DFT results

Within r2SCAN meta-GGA, slip by 1/2[110] on (001) in CaF2 in Fm-3m (between atomic planes 1.36 Å apart) is found to have a length of the slip vector, b of 3.846 angstrom.